* amorphous In-Ga-Zn-O (In:Ga:Zn = 2:3:1), Zn atom (neighbours O at 1.88, 1.91, 2.09 and 2.18 Å; nearest metal Ga at 2.90 Å; 5.64 Å from the defect) at an O vacancy holding one H (charge 0; as H on metal; the missing O was bonded to 1 In and 2 Ga; nearest metals In at 2.0 Å, Zn at 2.2 Å, In at 3.1 Å, Ga at 3.2 Å and Ga at 3.2 Å): HSE06 on r²SCAN geometries (remark: not checked against measurements; a learned potential made the glass; the isotropic part lacks core polarization; this form is never the stable one in HSE06) isotropic ⁶⁷Zn hyperfine coupling constant 32.0 MHz, smallest-magnitude principal value of the ⁶⁷Zn hyperfine tensor 22.3 MHz, ⁶⁷Zn HFC tensor principal value of intermediate magnitude 30.0 MHz, principal ⁶⁷Zn hyperfine coupling constant of largest magnitude 43.8 MHz
* amorphous In-Zn oxide (In:Zn = 1:5), Zn atom (neighbours O at 1.93, 1.96, 1.97 and 2.02 Å; nearest metal Zn at 2.97 Å; 2.41 Å from the defect) at interstitial H (charge 0; as H on metal; nearest metals Zn at 1.7 Å, Zn at 1.7 Å, Zn at 2.4 Å, Zn at 2.5 Å and Zn at 2.9 Å): LAK on r²SCAN geometries (remark: a learned potential made the glass; the structure isn't a minimum in HSE06; the isotropic part lacks core polarization; this form is never the stable one in HSE06) isotropic ⁶⁷Zn hyperfine coupling constant -8.4 MHz, smallest-magnitude principal value of the ⁶⁷Zn hyperfine tensor -7.5 MHz, ⁶⁷Zn HFC tensor principal value of intermediate magnitude -7.8 MHz, principal ⁶⁷Zn hyperfine coupling constant of largest magnitude -10.0 MHz
* InGaZnO4 in the amorphous state, Zn atom (neighbours O at 1.94, 2.00, 2.03 and 2.09 Å; H at 1.72 Å; nearest metal Zn at 2.85 Å; 1.72 Å from the defect) at interstitial H (charge 0; as H on metal; nearest metals Zn at 1.7 Å, In at 2.1 Å, In at 2.7 Å, In at 3.1 Å and Ga at 3.3 Å): LAK on r²SCAN geometries (remark: a learned potential made the glass; the structure isn't a minimum in HSE06; the isotropic part lacks core polarization; this form is never the stable one in HSE06) isotropic ⁶⁷Zn hyperfine coupling constant -33.9 MHz, smallest-magnitude principal value of the ⁶⁷Zn hyperfine tensor -19.2 MHz, ⁶⁷Zn HFC tensor principal value of intermediate magnitude -32.2 MHz, principal ⁶⁷Zn hyperfine coupling constant of largest magnitude -50.2 MHz
* amorphous Ga-Zn-O with Ga:Zn = 1:2, Zn atom (neighbours O at 1.90, 1.94 and 2.11 Å; nearest metal Ga at 2.61 Å; 5.11 Å from the defect) at an O vacancy holding one H (charge 0; as H on metal; the missing O was bonded to 1 Ga and 2 Zn; nearest metals Zn at 1.4 Å, Zn at 2.0 Å, Ga at 2.6 Å, Ga at 3.2 Å and Zn at 3.5 Å): DFT-r2SCAN (remark: not checked against measurements; a learned potential made the glass; the isotropic part lacks core polarization; this form is never the stable one in HSE06) isotropic ⁶⁷Zn hyperfine coupling constant 219 MHz, smallest-magnitude principal value of the ⁶⁷Zn hyperfine tensor 204 MHz, ⁶⁷Zn HFC tensor principal value of intermediate magnitude 211 MHz, principal ⁶⁷Zn hyperfine coupling constant of largest magnitude 242 MHz
* amorphous In-Ga-Zn-O (In:Ga:Zn = 1:3:2), Zn atom (neighbours O at 1.93, 1.99, 2.06, 2.11 and 2.14 Å; nearest metal Ga at 2.81 Å; 4.71 Å from the defect) at an O vacancy (charge +1; the missing O was bonded to 2 Ga and 1 Zn; nearest metals Ga at 1.6 Å, Zn at 1.9 Å, Ga at 2.5 Å, Ga at 3.0 Å and In at 3.5 Å): HSE06 on r²SCAN geometries (remark: not checked against measurements; a learned potential made the glass; it may ionize in a larger cell; the isotropic part lacks core polarization; this form is never the stable one in HSE06) isotropic ⁶⁷Zn hyperfine coupling constant 22.3 MHz, smallest-magnitude principal value of the ⁶⁷Zn hyperfine tensor 21.7 MHz, ⁶⁷Zn HFC tensor principal value of intermediate magnitude 21.9 MHz, principal ⁶⁷Zn hyperfine coupling constant of largest magnitude 23.4 MHz
* amorphous Ga-Zn-O with Ga:Zn = 1:5, Zn atom (neighbours O at 1.94, 1.96, 2.00 and 2.09 Å; nearest metal Ga at 2.86 Å; 4.67 Å from the defect) at an O vacancy holding one H (charge 0; as H on metal; the missing O was bonded to 1 Ga and 3 Zn; nearest metals Ga at 1.7 Å, Zn at 2.1 Å, Zn at 2.1 Å, Zn at 2.5 Å and Ga at 3.2 Å): DFT-r2SCAN (remark: not checked against measurements; a learned potential made the glass; the isotropic part lacks core polarization; this form is never the stable one in HSE06) isotropic ⁶⁷Zn hyperfine coupling constant 5.5 MHz, smallest-magnitude principal value of the ⁶⁷Zn hyperfine tensor 4.9 MHz, ⁶⁷Zn HFC tensor principal value of intermediate magnitude 5.1 MHz, principal ⁶⁷Zn hyperfine coupling constant of largest magnitude 6.4 MHz
* amorphous Ga-Zn-O with Ga:Zn = 1:1, Zn atom (neighbours O at 1.87, 1.90 and 1.91 Å; nearest metal Ga at 3.03 Å; 2.11 Å from the defect) at an O vacancy (charge +1; the missing O was bonded to 1 Ga and 3 Zn; nearest metals Ga at 1.8 Å, Zn at 2.1 Å, Zn at 2.7 Å, Ga at 2.8 Å and Zn at 3.1 Å): HSE06 on r²SCAN geometries (remark: not checked against measurements; a learned potential made the glass; the isotropic part lacks core polarization; this form is never the stable one in HSE06) isotropic ⁶⁷Zn hyperfine coupling constant 1.1 MHz, smallest-magnitude principal value of the ⁶⁷Zn hyperfine tensor -0.9 MHz, ⁶⁷Zn HFC tensor principal value of intermediate magnitude -1.8 MHz, principal ⁶⁷Zn hyperfine coupling constant of largest magnitude 5.9 MHz
* amorphous In-Ga-Zn-O (In:Ga:Zn = 2:1:3), Zn atom (neighbours O at 1.89, 1.94 and 1.96 Å; nearest metal In at 2.97 Å; 1.82 Å from the defect) at an O vacancy (charge +1; the missing O was bonded to 2 In and 2 Zn; nearest metals In at 1.8 Å, Zn at 1.8 Å, Zn at 2.4 Å, In at 2.4 Å and Zn at 3.7 Å): LAK on r²SCAN geometries (remark: not checked against measurements; a learned potential made the glass; it may ionize in a larger cell; the isotropic part lacks core polarization; this form is never the stable one in HSE06) isotropic ⁶⁷Zn hyperfine coupling constant 64.1 MHz, smallest-magnitude principal value of the ⁶⁷Zn hyperfine tensor 54.4 MHz, ⁶⁷Zn HFC tensor principal value of intermediate magnitude 56.4 MHz, principal ⁶⁷Zn hyperfine coupling constant of largest magnitude 81.4 MHz
* amorphous In-Ga-Zn-O (In:Ga:Zn = 1:3:6), Zn atom (neighbours O at 1.95, 1.97, 1.99 and 2.05 Å; nearest metal Zn at 3.03 Å; 4.53 Å from the defect) at an O vacancy (charge +1; the missing O was bonded to 2 Ga and 2 Zn; nearest metals Ga at 1.8 Å, Zn at 1.9 Å, Ga at 2.4 Å, Zn at 2.4 Å and Ga at 3.5 Å): HSE06 on r²SCAN geometries (remark: not checked against measurements; a learned potential made the glass; the isotropic part lacks core polarization; this form is never the stable one in HSE06) isotropic ⁶⁷Zn hyperfine coupling constant 6.9 MHz, smallest-magnitude principal value of the ⁶⁷Zn hyperfine tensor 6.3 MHz, ⁶⁷Zn HFC tensor principal value of intermediate magnitude 6.6 MHz, principal ⁶⁷Zn hyperfine coupling constant of largest magnitude 7.7 MHz
* amorphous In-Ga-Zn-O (In:Ga:Zn = 1:1:4), Zn atom (neighbours O at 1.92, 1.96 and 1.98 Å; nearest metal Zn at 2.74 Å; 1.99 Å from the defect) with the most spin in its sphere at an O vacancy (charge +1; the missing O was bonded to 4 Zn; nearest metals Zn at 2.0 Å, Zn at 2.1 Å, Zn at 2.2 Å, Zn at 3.2 Å and Zn at 3.3 Å): HSE06 on r²SCAN geometries (remark: not checked against measurements; a learned potential made the glass; the isotropic part lacks core polarization; this form is never the stable one in HSE06) isotropic ⁶⁷Zn hyperfine coupling constant 239 MHz, smallest-magnitude principal value of the ⁶⁷Zn hyperfine tensor 228 MHz, ⁶⁷Zn HFC tensor principal value of intermediate magnitude 230 MHz, principal ⁶⁷Zn hyperfine coupling constant of largest magnitude 259 MHz
* amorphous In-Zn oxide (In:Zn = 1:3), Zn atom (neighbours O at 1.91, 1.95 and 1.96 Å; nearest metal Zn at 2.84 Å; 2.03 Å from the defect) at an O vacancy (charge +1; the missing O was bonded to 1 In and 3 Zn; nearest metals Zn at 1.9 Å, Zn at 2.0 Å, Zn at 2.1 Å, In at 2.2 Å and Zn at 3.1 Å): LAK on r²SCAN geometries (remark: not checked against measurements; a learned potential made the glass; it may ionize in a larger cell; the isotropic part lacks core polarization; this form is never the stable one in HSE06) isotropic ⁶⁷Zn hyperfine coupling constant 52.1 MHz, smallest-magnitude principal value of the ⁶⁷Zn hyperfine tensor 44.1 MHz, ⁶⁷Zn HFC tensor principal value of intermediate magnitude 48.0 MHz, principal ⁶⁷Zn hyperfine coupling constant of largest magnitude 64.2 MHz
* amorphous In-Zn oxide (In:Zn = 1:2), Zn atom (neighbours O at 1.90, 1.92 and 1.96 Å; nearest metal In at 2.86 Å; 3.41 Å from the defect) at an O vacancy holding one H (charge 0; as H on metal; the missing O was bonded to 4 Zn; nearest metals Zn at 1.7 Å, Zn at 1.8 Å, Zn at 2.3 Å, Zn at 3.2 Å and Zn at 3.4 Å): LAK on r²SCAN geometries (remark: not checked against measurements; a learned potential made the glass; the isotropic part lacks core polarization; this form is never the stable one in HSE06) isotropic ⁶⁷Zn hyperfine coupling constant -28.0 MHz, smallest-magnitude principal value of the ⁶⁷Zn hyperfine tensor -25.7 MHz, ⁶⁷Zn HFC tensor principal value of intermediate magnitude -26.2 MHz, principal ⁶⁷Zn hyperfine coupling constant of largest magnitude -32.1 MHz
* amorphous In-Ga-Zn-O (In:Ga:Zn = 1:2:1), Zn atom (neighbours O at 1.89, 2.01, 2.02, 2.07 and 2.41 Å; nearest metal Zn at 2.72 Å; 4.25 Å from the defect) at an O vacancy (charge +1; the missing O was bonded to 2 Ga and 1 Zn; nearest metals Ga at 1.6 Å, Zn at 2.6 Å, Ga at 2.7 Å, Ga at 2.9 Å and Ga at 3.1 Å): DFT-r2SCAN (remark: not checked against measurements; a learned potential made the glass; the isotropic part lacks core polarization; this form is never the stable one in HSE06) isotropic ⁶⁷Zn hyperfine coupling constant 9.3 MHz, smallest-magnitude principal value of the ⁶⁷Zn hyperfine tensor 8.7 MHz, ⁶⁷Zn HFC tensor principal value of intermediate magnitude 9.3 MHz, principal ⁶⁷Zn hyperfine coupling constant of largest magnitude 10.1 MHz
* amorphous In-Ga-Zn-O (In:Ga:Zn = 1:1:2), Zn atom (neighbours O at 1.93, 1.94, 1.97 and 2.33 Å; nearest metal Zn at 2.59 Å; 2.06 Å from the defect) at an O vacancy (charge +1; the missing O was bonded to 1 Ga and 3 Zn; nearest metals Ga at 1.8 Å, Zn at 2.1 Å, Zn at 2.2 Å, Zn at 2.2 Å and In at 2.9 Å): LAK on r²SCAN geometries (remark: not checked against measurements; a learned potential made the glass; it may ionize in a larger cell; the isotropic part lacks core polarization; this form is never the stable one in HSE06) isotropic ⁶⁷Zn hyperfine coupling constant 39.4 MHz, smallest-magnitude principal value of the ⁶⁷Zn hyperfine tensor 36.0 MHz, ⁶⁷Zn HFC tensor principal value of intermediate magnitude 36.6 MHz, principal ⁶⁷Zn hyperfine coupling constant of largest magnitude 45.7 MHz
* amorphous In-Ga-Zn-O (In:Ga:Zn = 4:1:1), Zn atom (neighbours O at 1.88, 1.90 and 2.05 Å; nearest metal In at 2.90 Å; 1.92 Å from the defect) at an O vacancy holding one H (charge 0; as H on metal; the missing O was bonded to 2 In, 1 Ga and 1 Zn; nearest metals Zn at 1.9 Å, In at 1.9 Å, Zn at 2.7 Å, In at 2.7 Å and In at 3.5 Å): DFT-r2SCAN (remark: not checked against measurements; a learned potential made the glass; it may ionize in a larger cell; the isotropic part lacks core polarization; this form is never the stable one in HSE06) isotropic ⁶⁷Zn hyperfine coupling constant 209 MHz, smallest-magnitude principal value of the ⁶⁷Zn hyperfine tensor 198 MHz, ⁶⁷Zn HFC tensor principal value of intermediate magnitude 202 MHz, principal ⁶⁷Zn hyperfine coupling constant of largest magnitude 227 MHz
* amorphous In-Ga-Zn-O (In:Ga:Zn = 2:1:2), Zn atom (neighbours O at 1.97, 1.97, 1.98 and 2.03 Å; nearest metal Ga at 2.91 Å; 4.94 Å from the defect) at an O vacancy (charge +1; the missing O was bonded to 1 In, 1 Ga and 1 Zn; nearest metals Ga at 1.8 Å, Zn at 1.9 Å, In at 2.4 Å, Zn at 3.3 Å and Zn at 3.4 Å): LAK on r²SCAN geometries (remark: not checked against measurements; a learned potential made the glass; the isotropic part lacks core polarization; this form is never the stable one in HSE06) isotropic ⁶⁷Zn hyperfine coupling constant 16.0 MHz, smallest-magnitude principal value of the ⁶⁷Zn hyperfine tensor 14.8 MHz, ⁶⁷Zn HFC tensor principal value of intermediate magnitude 15.3 MHz, principal ⁶⁷Zn hyperfine coupling constant of largest magnitude 17.9 MHz
* amorphous In-Ga-Zn oxide (In:Ga:Zn = 5:1:6), Zn atom (neighbours O at 1.98, 2.02 and 2.05 Å; H at 1.89 Å; nearest metal Zn at 2.82 Å; 1.89 Å from the defect) at an O vacancy holding two H (charge +1; as two H on metals; the missing O was bonded to 4 Zn; nearest metals Zn at 1.8 Å, Zn at 1.9 Å, Zn at 1.9 Å, Zn at 2.1 Å and Ga at 3.5 Å): HSE06 on r²SCAN geometries (remark: a learned potential made the glass; the structure isn't a minimum in HSE06; the isotropic part lacks core polarization; this form is never the stable one in HSE06) isotropic ⁶⁷Zn hyperfine coupling constant -9.8 MHz, smallest-magnitude principal value of the ⁶⁷Zn hyperfine tensor -1.7 MHz, ⁶⁷Zn HFC tensor principal value of intermediate magnitude -13.0 MHz, principal ⁶⁷Zn hyperfine coupling constant of largest magnitude -14.7 MHz
* amorphous In-Ga-Zn oxide (In:Ga:Zn = 5:1:3), Zn atom (neighbours O at 1.96, 1.96 and 2.01 Å; nearest metal Zn at 2.65 Å; 1.84 Å from the defect) with the most spin in its sphere at an O vacancy (charge +1; the missing O was bonded to 3 In and 1 Zn; nearest metals Zn at 1.8 Å, In at 2.1 Å, In at 2.2 Å, In at 2.8 Å and Zn at 3.0 Å): LAK on r²SCAN geometries (remark: not checked against measurements; a learned potential made the glass; it may ionize in a larger cell; the isotropic part lacks core polarization; this form is never the stable one in HSE06) isotropic ⁶⁷Zn hyperfine coupling constant 258 MHz, smallest-magnitude principal value of the ⁶⁷Zn hyperfine tensor 249 MHz, ⁶⁷Zn HFC tensor principal value of intermediate magnitude 251 MHz, principal ⁶⁷Zn hyperfine coupling constant of largest magnitude 275 MHz